## LiSn [P2/m], r2SCAN structure, axes b < a < c
LAK + Boltzmann transport with a constant mean free path results
remark: the same calculation in r2SCAN missed its lab check; so anisotropic that a polycrystal's value can lie far from the mean
ordinary ⟨R_H⟩ (295 K, B → 0, orientation average): 1.34 ×10⁻¹⁰ m³/C

## vacancy-compensated Zn-doped ZrO2 in the antipolar Pbca structure, 9.38% Zn on cation sites, 4.69% V_O on O sites, fully relaxed, single Zr29Zn3O61 SQS
DFT (PBEsol) results
remark: not checked against measurements
pseudocubic short-axis length: 5.038 Å
intermediate axis length of the pseudocubic unit cell: 5.092 Å
largest of the three pseudocubic cell lengths: 5.195 Å